Simulation summary

crystal & symmetry & system & method & result \\
\hline
Ba2TiO4 & P21/c & Sc substituting for Ba (6-fold site), 1 in 8 & GGA-PBEsol & length of lattice vector a 5.917 angstrom; lattice constant b 7.661 angstrom; lattice constant c 11.98 angstrom; volumetric strain based on volume per atom -2.358 % \\
ZrMn2Ge2 & - & slab cut parallel to the (100) plane, ca. 8 Å thick, in the ordered crystal's own setting & AM05 & density of electronic states g(E) within roughly 0.2 eV on either side of the Fermi level 0.855 states/eV per atom; spin polarisation of the electronic states near the Fermi level -0.95 %; largest on-site spin moment 2.848 Bohr magnetons \\
IrAlF6 & R-3 & neutral Al vacancy, 32-atom cell, from the pure elements & GGA-PBEsol & ΔE_f 9.26 eV \\
rhombohedral AuCo2Si4 & R-3m, No. 166 & Cd-for-Au substitution, 1 of 4 replaced & PET-OMAD-S (machine-learned potential) & substitution energy 0.52 eV \\